At the r²SCAN+rVV10 level, a short-circuited Mo(110)/Hf₀.₅Zr₀.₅O₂(001)/Mo(110) capacitor with a polar Pca2_1 film (8 cation planes thick, ordered alloy, bcc Mo strained to fit the film, abrupt single-domain model, polarization counted from cubic fluorite, with 1/2 O removed and 1/2 F added for each outermost cation at its top interface, polarized away from the top interface, at the interface that the polarization points away from) (remark: not checked against measurements) shows an areal density of contacts from the film's O to the electrode's Mo of 8.8 per nm², a shortest length of contacts from the film's O to the electrode's Mo of 2.11 Å, a mean length of contacts from the film's O to the electrode's Mo of 2.22 Å, an areal density of contacts from the film's F to the electrode's Mo of 5.0 per nm², a shortest length of contacts from the film's F to the electrode's Mo of 2.18 Å and a mean length of contacts from the film's F to the electrode's Mo of 2.25 Å.